tetragonal Ca3 N3 Ni4 Si4 (space group I4/mmm) by r²SCAN => Si–N nearest-neighbor distance 1.68 Å, Ni–Si nearest-neighbor distance 2.24 Å, Ca–N nearest-neighbor distance 2.38 Å